{"formula": "cubic HgF2", "case": "start: r²SCAN", "xc": "GW (G0W0 from r²SCAN)", "computed E_g [eV]": 3.6}
{"formula": "BaYCuTe3", "sg": "Cmcm", "xc": "DFT-HSE06", "computed E_g [eV]": 1.2}